DFT results

The (110) surface of Zr2Ni2GeSb (I-42d) (8.4 Å film) was studied in SevenNet-l3i5 (machine-learned potential), where its surface energy equals 1.3 J/m2. Within PET-MAD-S 1.6 (machine-learned potential), Hf2RuZn (No. 123) is found to have an energy of formation of -0.5 eV/atom. Within PBEsol, a neutral missing Ga atom in BaAg2GaGe (No. 129) (30-atom supercell) is found to have a density of states within about 0.4 eV of the Fermi level of 0.563 states/eV per atom. Within r2SCAN, TaSi7C8 (No. 160) is found to have a lattice constant a of 3.111 Å and a lattice constant c of 61.95 Å.